an isolated pair of neutral Al and I atoms, lowest electronic state found; scalar-relativistic r2SCAN; HOMO level at 0.6 Å separation -3.64 eV; HOMO level at 0.7 Å separation -3.12 eV; HOMO level at 0.8 Å separation -3.00 eV; HOMO level at 0.9 Å separation -3.02 eV; HOMO level at 1 Å separation -3.09 eV; HOMO level at 1.1 Å separation -3.22 eV
monoclinic P21/c Hf₀.₅Zr₀.₅O₂ with 6.25% cation-site Yb doping and 1.56% of O sites vacant for charge compensation, zero external stress, random alloy modelled by one Hf₁₅Zr₁₅Yb₂O₆₃ SQS; LDA (remark: not checked against measurements); ε_∞ (mean) 5.06
hexagonal ZrB₂ (P6/mmm, No. 191), AlB₂ prototype, fully relaxed shear in the (112̄2)[112̄3̄] slip system; r²SCAN; minimum phonon frequency over q-points commensurate with a small supercell at a shear strain of 14% (excluding acoustic modes at Γ, imaginary given as negative) 5.72 THz; minimum phonon frequency over q-points commensurate with a small supercell at a shear strain of 17.5% (excluding acoustic modes at Γ, imaginary given as negative) 4.64 THz
B-doped stepped Rh(211) (one substitutional dopant in the top plane), off-site relaxation of B; rev-vdW-DF2 (remark: this method missed its lab check on pure metals); formation energy of substitutional B at the Rh site relative to BH₃(g) − 3/2 H₂(g) and Rh(s) -1.65 eV; E_seg (vs. equivalent site 4.5 Å deep, negative when this site is preferred) -1.80 eV